DFT results

formula	space group	system	method	remark	result
wurtzite GaN	P63mc	Sn on Ga's site next to a vacancy of Ga, charge -2	r2SCAN	-	⟨q$_{Bader}$⟩ over 2 Ga atoms at 3.5 Å from the defect centre 1.61 e; Q_Ga (Bader, single atom at r = 3.8 Å from the defect centre) 1.61 e; ⟨q$_{Bader}$⟩ over 2 Ga atoms at 4.1 Å from the defect centre 1.62 e; ⟨q$_{Bader}$⟩ over 2 Ga atoms at 4.5 Å from the defect centre 1.61 e
β-Ga$_2$O$_3$	C2/m, No. 12	gallium self-interstitial (Ga$_{\mathrm{i}}$), charge +3, on the Ga site with 6 O at 1.94 to 2.08 Å, atom: Ga with 4 O at 1.81 to 1.89 Å and 1 Ga at 2.58 Å, part of the defect	r2SCAN	-	ground-state Bader charge of Ga 1.83 e
amorphous InGaZnO$_4$ bearing 6.9 OH groups per square nanometer	-	surface Ga atom (bonded to 4 O, and to N of the adsorbate; 0.6 Å below the adsorbate-free surface's top heavy atom) beside intact adsorbed Ta(NMe2)5, areal coverage of 0.86 per square nanometer	r²SCAN on r²SCAN+rVV10 geometries	one small patch, and a learned potential made the glass; the surface is metastable, as it has a lower form; at best metastable, as a reacted form is lower	ground-state Bader charge of Ga 1.89 e; q$_{Bader}$(Ga) with the core hole (hole charge included) 2.24 e
ZB GaAs	-	oxygen at the arsenic position adjacent to nitrogen at the arsenic position (OAs–NAs), charge +1, atom: Ga with 1 N at 1.97 Å and 2 As at 2.45 Å, 2.0 Å from the defect	r2SCAN	-	ground-state Bader charge of Ga 0.88 e; Bader charge difference Δq of Ga (defective minus pristine crystal) 0.21 e